crystal	space group	functional	real dielectric function ε_1(633 nm)	ε″(633 nm)
ZrZn2Sn	No. 123	r2SCAN	8.6	22